[r²SCAN] AuCu5Zn2 in Pbam, neutral Zn vacancy, 32-atom cell: avg. 1NN radial relaxation around the defect (+ outward, − inward) = -0.037 Å, maximum change in position of a host atom = 0.108 Å
[r²SCAN] α-PbO2-type SnO2 in Pbcn, Ru substituting for Sn, 1 in 8 (remark: doubtful: differences from other cells or methods may come from unequal k-meshes, smearings or other settings): maximum local spin moment = 1.309 Bohr magnetons
[EAM (force field)] Pt-Ni-Cu compound PtNi2Cu3 in Pm: average volume per atom = 11.6 Å³/atom
[HSE] V-Al compound V5Al3 in I4/mmm: theoretical VBM–CBM gap = 0.00 eV
[LDA] InGa4NAs4 (11-20) in R3m, 3.9 Å thick film (remark: doubtful: it includes the strain energy of another functional's geometry): γ_surf = 0.61 J/m^2
[GGA-PBEsol] yttrium scandium nitride (Y3Sc5N8) in Cm, neutral Sc vacancy (site 1 of 5), 32 atoms per supercell: electronic density of states near the Fermi level (within about 0.4 eV) = 0.385 states/eV per atom
[LDA] Ga3P2As in Pm, substitutional Te impurity at the As site (site 1 of 2), 12.5% Te doping: theoretical maximum gap around the Fermi energy = 1.159 eV, theoretical E_gap (HOMO-LUMO) = 0.000 eV
[r²SCAN] Ca-Zn-Al compound Ca5Zn2Al in Fmmm, neutral Al vacancy, 32 atoms per supercell: avg. 1NN radial relaxation around the defect (+ outward, − inward) = 0.029 Å, maximum change in position of a host atom = 0.226 Å
[optB88-vdW] Ru-Rh-Co compound RuRh2Co2 in P3m1: formation energy per atom = 0.08 eV/atom
[TASK] magnesium sulfate (110) in I41/amd, 11.6 Å thick film: IP = 8.47 eV
[TM] platinum bismuth selenide (Pt3Bi2Se2) in I213: electronic density of states near the Fermi level (within about 0.4 eV) = 0.257 states/eV per atom
[optB88-vdW] Nb2Pt3S8Se2 in P-3m1, neutral S-on-Nb antisite, 45-atom cell, from the pure elements (remark: doubtful: it includes the strain energy of another functional's geometry): ΔEf = 3.92 eV
[HISS] Ir-Rh-Ni-Al compound IrRhNi2Al4 in P4/mmm, substitutional Cu impurity at the Ni site, sublattice concentration 1/8: electronic density of states near the Fermi level (within about 0.4 eV) = 0.239 states/eV per atom
[r²SCAN+rVV10] La-Ag-Al compound La2Ag2Al3 in C2/m, substitutional Ni impurity at the Al site (5-fold site), sublattice concentration 1/12: electronic density of states near the Fermi level (within about 0.4 eV) = 0.588 states/eV per atom
[r²SCAN] vanadium tungsten oxide (VW4O12) in I4/mmm, neutral interstitial B atom, 34 atoms per supercell: electronic density of states near the Fermi level (within about 0.4 eV) = 0.278 states/eV per atom, degree of spin polarisation around EF = 27.43 %, total magnetization of the cell = 5.76 Bohr magnetons, maximum local spin moment = 2.369 Bohr magnetons
[HSE] Sr-Ga compound SrGa6 in P4/nbm, (101) slab, 7.2 Å thick film: theoretical VBM–CBM gap = 0.00 eV
[HSE] Mo5Se8Te2 in Cm, sheet, 2 layers: IP = 5.37 eV
[HSE] Al7P3As4 in P1: theoretical maximum gap around the Fermi energy = 2.108 eV, theoretical E_gap (HOMO-LUMO) = 2.108 eV
[TPSS] Mg-Al compound Mg7Al in I4/mmm, neutral Mg self-interstitial, 40 atoms per supercell: electronic density of states near the Fermi level (within about 0.4 eV) = 0.416 states/eV per atom
[r²SCAN] Mg2Pd3Si in R-3m, Bi substituting for Si, 1 in 4: unit-cell edge length a = 5.455 Å, lattice parameter c = 11.70 Å, avg. dopant–NN distance (6 neighbors) = 2.702 Å, relative change in mean atomic volume = 4.907 %
[r²SCAN] Sr4Cu2O4BrClI2 in Amm2: crystal density = 5.000 g/cc, average nearest-neighbor distance = 2.504 Å, unit-cell edge length a = 5.654 Å, cell length b = 5.654 Å, lattice parameter c = 18.92 Å, avg. distance from Cl to its 5 NNs = 3.011 Å
[HISS] BaOsF6 in R-3: magnetization M = 0.25 μB per atom
[r²SCAN] lanthanum silver zinc germanide (La2AgZn4Ge3) in C222, substitutional Al impurity at the Ge site (4-fold site), sublattice concentration 1/9: electronic density of states near the Fermi level (within about 0.4 eV) = 0.285 states/eV per atom
[r²SCAN] Ti6HfCN6 in R3m: electronic density of states near the Fermi level (within about 0.4 eV) = 0.380 states/eV per atom